DFT results

compound & system & theory & remark & result \\
\hline
the reaction Ni(CH2CHCH2)(Cp)* → Ni(Cp)* + CH2CHCH2* on Al/Ni-terminated NiAl(110) precovered with 2.1 CH2CHCH2 per nm² & 0.94 nm² cell & optB88-vdW//rev-vdW-DF2 & the same calculation in rev-vdW-DF2 missed its lab check on clean surfaces' barriers; DFT didn't follow the whole path & activation barrier from the adsorbed reactant 0.99 eV; energy of the transition state relative to the gas-phase reactant 0.09 eV \\
loss of one H atom from adsorbed CCHCHCHCHC to the Ru(0001) surface, leaving CCHCHCCHC* and H* & - & RPBE//rev-vdW-DF2 & - & activation barrier from the adsorbed reactant 0.64 eV \\